r2SCAN predicts that an O atom (bonded to 1 In and 2 Ga; 3.02 Å from the defect) (the higher in shift of 2 such) at interstitial H (charge +1; as a hydroxyl; nearest metals Ga at 2.5 Å, Ga at 2.6 Å, In at 2.6 Å, Ga at 2.9 Å and Zn at 3.1 Å) in amorphous InGaZnO4 (remark: not checked against measurements; a learned potential made the glass; without the cell's charged background, about 0.2 eV higher per unit of positive charge; with the core hole its sign may differ) has an initial-state O 1s binding-energy shift (relative to its element's mean in the defect-free film) of 0.08 eV and an initial-state O 1s binding-energy shift (relative to the same atom without the defect) of 0.32 eV.